{"formula": "the intermediate in the aqueous cleavage of the Si-O bond of Si(CH=CH2)(OH)2-OSiH3 (a cluster model of a low-k film or a silane's monolayer) by HF2⁻", "case": "3 further explicit waters, etchant at 1 mol/L, associative path; at this point: adduct", "xc": "B3LYP-D4/C-PCM", "Si–O(leaving group) distance [Å]": 1.727, "Si–F distance to the incoming group [Å]": 1.823, "∠(new bond, bond to LG) [°]": 174}
{"formula": "second intermediate in the aqueous cleavage of the Si-O bond of SiF3-OSO2OH (a cluster model of SiO2 in sulfuric acid) by HF2⁻", "case": "3 further explicit waters, etchant at 1 mol/L, associative path; at this point: adduct", "xc": "B3LYP-D4/C-PCM", "Si–O(leaving group) distance [Å]": 1.833}
{"formula": "first intermediate in the aqueous cleavage of the Si-O bond of Si(OH)2-O in the ring Si(OH)2O(SiH2O)4 (a cluster model of SiO2) by HF with H3O⁺", "case": "3 further explicit waters, etchant at 1 mol/L, its parts already together, associative path; at this point: adduct", "xc": "B3LYP-D4/C-PCM", "Si–O(leaving group) distance [Å]": 1.767, "Si–F distance to the incoming group [Å]": 1.726, "∠(new bond, bond to LG) [°]": 176}
{"formula": "second intermediate in the aqueous cleavage of the Si-O bond of SiF3-OB(OH)2 (a cluster model of borosilicate glass) by acid hydrolysis with H3O⁺", "case": "3 further explicit waters, etchant at 1 mol/L, associative path; at this point: adduct", "xc": "B3LYP-D4/C-PCM", "Si–O(leaving group) distance [Å]": 1.696}
{"formula": "gas-phase reaction Si(CH3)3(OCH3) + cyclo[OSiH2OSiH2OSiH2OSiH2] → Si(CH3)3(OSiH2OSiH2OSiH2OSiH2OCH3)", "case": "second reactant: a molecular model of a siloxane ring of four Si; surface modeled: silica", "xc": "ωB97X-D3(BJ)", "d(Si–O) of the broken bond in the product [Å]": 4.52, "residual Si···O Mayer bond order in the product after cleavage of that bond": 0.00, "Si-O distance (shorter new bond in the product) [Å]": 1.65, "Si-O Mayer bond order (shorter new bond in the product)": 1.07, "Si-O distance (longer new bond in the product) [Å]": 1.66, "Si-O Mayer bond order (longer new bond in the product)": 1.01}
{"formula": "second intermediate in the aqueous cleavage of the Si-O bond of SiF3-OSi(OH)F2 (a cluster model of SiO2) by water", "case": "3 further explicit waters, in pure water, associative path; at this point: adduct", "xc": "B3LYP-D4/C-PCM", "Si–O(leaving group) distance [Å]": 1.668}
{"formula": "the second intermediate in the aqueous cleavage of the Si-O bond of Si(NH2)2(OH)-OSiH3 (a cluster model of silicon oxynitride) by H3PO4", "case": "3 further explicit waters, etchant at 1 mol/L, associative path; at this point: adduct", "xc": "B3LYP-D4/C-PCM", "Si–O(leaving group) distance [Å]": 1.637}
{"formula": "first transition state in the aqueous cleavage of the Si-O bond of Si(OH)3-OAs(OH)2 (a cluster model of arsenic-doped oxide) by HF2⁻", "case": "3 further explicit waters, etchant at 1 mol/L, associative path; at this point: Si-F forms and H transfer", "xc": "B3LYP-D4/C-PCM", "Si–O(leaving group) distance [Å]": 1.645, "magnitude of the unstable-mode frequency [cm^-1]": 173, "Si···F distance for the bond being formed [Å]": 2.257, "angle between the incoming and leaving groups at the reaction center [°]": 82}
{"formula": "first intermediate in the aqueous cleavage of the Si-O bond of SiF3-OSi(CH3)3 (a cluster model of a silylated oxide or low-k film) by water (helped by H3PO4)", "case": "3 further explicit waters, etchant at 1 mol/L, associative path; at this point: adduct", "xc": "B3LYP-D4/C-PCM", "Si–O(leaving group) distance [Å]": 1.624}
{"formula": "gaseous SiO", "case": "name: silicon monoxide", "xc": "ωB97X-D3(BJ)", "Si–O separation [Å]": 1.507}
{"formula": "third transition state in the aqueous cleavage of the Si-O bond of SiF3-OSiF3 (a cluster model of SiO2) by acid hydrolysis with H3O⁺", "case": "3 further explicit waters, etchant at 1 mol/L, associative path; at this point: Si-O breaks and H transfer", "xc": "B3LYP-D4/C-PCM", "Si–O(leaving group) distance [Å]": 2.295, "magnitude of the unstable-mode frequency [cm^-1]": 436}
{"formula": "first transition state in the aqueous cleavage of the Si-O bond of Si(OH)3-OGa(OH)2(H2O) (a cluster model of a silicate of Ga) by water", "case": "3 further explicit waters, in pure water, associative path; at this point: Si-O forms", "xc": "B3LYP-D4/C-PCM", "Si–O(leaving group) distance [Å]": 1.751, "magnitude of the unstable-mode frequency [cm^-1]": 134, "Si···O distance for the bond being formed [Å]": 2.254, "angle between the incoming and leaving groups at the reaction center [°]": 177}
{"formula": "second transition state in the aqueous cleavage of the Si-O bond of Si(C3H7)(OH)2-OSiH3 (a cluster model of a low-k film or a silane's monolayer) by HF2⁻", "case": "3 further explicit waters, etchant at 1 mol/L, associative path; at this point: Si-O breaks and H transfer", "xc": "B3LYP-D4/C-PCM", "Si–O(leaving group) distance [Å]": 2.269, "magnitude of the unstable-mode frequency [cm^-1]": 119}
{"formula": "the product complex of the gas-phase reaction Si(OCH3)3(CH2CH2CH3) + Si(OH)(NH2)3 → Si(NH2)3(OSi(OCH3)2(CH2CH2CH3)) + CH3OH", "case": "singlet; second reactant: a molecular model of a silanol on nitride; surface modeled: silicon nitride", "xc": "ωB97X-D3(BJ)", "Si–O separation for the bond that undergoes scission in the reaction [Å]": 4.28, "Mayer bond order of the Si–O bond broken in the reaction": 0.00, "H–O separation for the bond that undergoes scission in the reaction [Å]": 3.45, "Mayer bond order of the H–O bond broken in the reaction": 0.00, "r(Si–O) for the bond made in the reaction [Å]": 1.62, "Si-O MBO (bond formed on reaction)": 1.17}
{"formula": "intermediate in the aqueous cleavage of the Si-O bond of Si(OSiH3)2(CH3)-OSiH3 (a cluster model of a low-k organosilicate) by water (helped by NH4⁺)", "case": "3 further explicit waters, etchant at 1 mol/L, associative path; at this point: adduct", "xc": "B3LYP-D4/C-PCM", "Si–O(leaving group) distance [Å]": 1.881}
{"formula": "the second transition state in the aqueous cleavage of the Si-O bond of Si(OH)3-OPO(OH)2 (a cluster model of phosphosilicate glass) by OH⁻", "case": "3 further explicit waters, etchant at 1 mol/L, associative path; at this point: Si-O breaks", "xc": "B3LYP-D4/C-PCM", "Si–O(leaving group) distance [Å]": 2.208, "magnitude of the unstable-mode frequency [cm^-1]": 141}
{"formula": "gaseous Si(OSiH3)⁻", "case": "triplet, anion of: (siloxo)silicon", "xc": "ωB97X-D3(BJ)", "r(Si-O) (center to ligand) [Å]": 1.763}
{"formula": "first intermediate in the aqueous cleavage of the Si-O bond of Si(OSi(OH)3)(OH)2-OSi(OH)3 (a cluster model of SiO2) by HF", "case": "3 further explicit waters, etchant at 1 mol/L, associative path; at this point: adduct", "xc": "B3LYP-D4/C-PCM", "Si–O(leaving group) distance [Å]": 1.735, "Si–F distance to the incoming group [Å]": 1.730, "∠(new bond, bond to LG) [°]": 174}
{"formula": "second transition state in the aqueous cleavage of the Si-O bond of Si(NH2)2(OH)-OSiH3 (a cluster model of silicon oxynitride) by water", "case": "3 further explicit waters, in pure water, associative path; at this point: H transfer", "xc": "B3LYP-D4/C-PCM", "Si–O(leaving group) distance [Å]": 1.671, "magnitude of the unstable-mode frequency [cm^-1]": 919}
{"formula": "first intermediate in the aqueous cleavage of the Si-O bond of SiF3-OSi(CH3)3 (a cluster model of a silylated oxide or low-k film) by H3PO4", "case": "3 further explicit waters, etchant at 1 mol/L, associative path; at this point: adduct", "xc": "B3LYP-D4/C-PCM", "Si–O(leaving group) distance [Å]": 1.636}
{"formula": "first intermediate in the aqueous cleavage of the Si-O bond of Si(OH)3-OH by NH2OH (by its O)", "case": "3 further explicit waters, etchant at 1 mol/L, associative path; at this point: adduct", "xc": "B3LYP-D4/C-PCM", "Si–O(leaving group) distance [Å]": 1.745}
{"formula": "gas-phase reaction Si(CH3)3(OCH3) + Si(OH)(OSiH3)3 → Si(CH3)3(OSi(OSiH3)3) + CH3OH", "case": "second reactant: a molecular model of a lone silanol; surface modeled: silica", "xc": "ωB97X-D3(BJ)", "d(Si-O) for the reacting bond of reactant 1 [Å]": 1.66, "Mayer bond order in reactant 1 of the Si–O bond involved in the reaction": 1.12, "Hirshfeld charge q_Si in reactant 1 [e]": 0.43, "length of the reacting H–O bond in the second reactant [Å]": 0.96, "Mayer bond order of the reacting H-O bond in the second reactant": 0.93}
{"formula": "the second intermediate in the aqueous cleavage of the Si-O bond of SiF3-OH by H3PO4", "case": "3 further explicit waters, etchant at 1 mol/L, associative path; at this point: adduct", "xc": "B3LYP-D4/C-PCM", "Si–O(leaving group) distance [Å]": 1.728}
{"formula": "the first transition state in the aqueous cleavage of the Si-O bond of SiF3-OSiH3 (a cluster model of SiO2) by HF2⁻ with NH4⁺", "case": "3 further explicit waters, etchant at 1 mol/L, its parts already together, associative path; at this point: Si-F forms and H transfer", "xc": "B3LYP-D4/C-PCM", "Si–O(leaving group) distance [Å]": 1.594, "magnitude of the unstable-mode frequency [cm^-1]": 98, "Si···F distance for the bond being formed [Å]": 2.340, "angle between the incoming and leaving groups at the reaction center [°]": 81}